| crystal | space group | system | functional | calculated energy band gap [eV] |
|---|---|---|---|---|
| cubic perovskite yttrium monoaluminate | #221 | - | DFT (PBEsol) | 2.80 |
| AsNbO4 | #31 | - | HSE06@PBE | 4.34 |
| InAlO3 | #194 | (0001) biaxial strain, ε = -0.5% | rSCAN | 3.05 |
| vacancy-ordered double perovskite rubidium hexabromostannate(IV) | - | - | PBE0@PBE | 2.98 |